Formula; Symmetry; Functional; Remark; Formation enthalpy [eV per atom]
tetragonal FeAgCu2; I-4m2; DFT (r2SCAN); -; 0.3
tetragonal RbNaBa2P2; P-4m2; AM05; -; -0.6
Co2AuSn; P4/mmm; DFT (r2SCAN); doubtful: it relaxed to a cell whose proportions differ from the given one's by over 8%; 0.2
monoclinic LiMnI4; P2/m; hybrid DFT (HSE06); doubtful: it includes the strain energy of another functional's geometry; -0.9
tetragonal ScRu2Sb2; I4/mmm; DFT-PBEsol; -; -0.2
tetragonal Cu3AsTe4; I-42m; PET-OMat-S (machine-learned potential); -; 0.0
triclinic C26H10N4Te4; P-1; r2SCAN+rVV10; -; 0.3
orthorhombic Be8HfTa3; Fmmm; PET-OMat-S (machine-learned potential); -; -0.2